Computed values

| Crystal | Space group | Case | experiment | Method | Remark | Result |
|---|---|---|---|---|---|---|
| α-calcium fluoride | - | (331) facet, F termination above Ca, from the bulk band edges | CaF2 (Fm-3m): ionisation energy = 11.96 eV (printed as work function, counted from valence band top) | HSE06 | - | ionization energy 9.0 eV |
| beta-molybdenum disilicide | P6222, hexagonal | (0001) facet, MoSi2 termination above MoSi2, from the bulk band edges | - | r²SCAN | - | CBM depth below vacuum 3.7 eV |
| ordered BeGeAs1.5P0.5 | C2, monoclinic | H_i | - | HSE06 | - | (1+/1−) level relative to the valence band maximum 0.99 eV; (1+/1−) level's depth below the conduction band minimum 0.33 eV |
| LaRhIn | P-62m | (10-10) surface, ending in La over Rh | - | r²SCAN | - | directionally averaged tensile surface stress 1.0 N/m |
| LaSiAs3 | Pna21, orthorhombic | (100) facet, 2 As termination above Si | - | r²SCAN | - | shift of the outer As atoms toward the vacuum, relative to the slab midplane -0.30 Å |
| Cr2TeO6 | P42/mnm, tetragonal | (001) facet, half a plane of TeO2 termination above CrO2 | - | r2SCAN+U | - | surface energy σ 1.8 J/m² |
| Tb4Bi3 | I-43d, cubic | (110) facet, half a plane of Tb termination above Bi | - | r2SCAN+rVV10 | 4f moments left out | magnetic moment within the atomic spheres of the uppermost Tb atoms 0.33 μ_B |
| Ga2S3 | Imm2 | interstitial H | - | r2SCAN with HSE06 band edges | - | (1+/1−) level relative to the valence band maximum 1.86 eV; (1+/1−) level's depth below the conduction band minimum 0.72 eV |